r2SCAN gives Gd4Si2O7Se3 (I41/amd) (remark: the magnetic order is undecided) a net magnetic moment of 0.00 μB per atom.
r2SCAN gives Y13Co2 (C2/m) a net magnetic moment of 0.00 μB per atom.
HSE06 gives triclinic PbBi16O19(SO3)7 (P1) a net magnetic moment of 0.00 μB per atom.
r2SCAN predicts that monoclinic Fe2Al5 (C2/m) has a net magnetic moment of 0.00 μB per atom.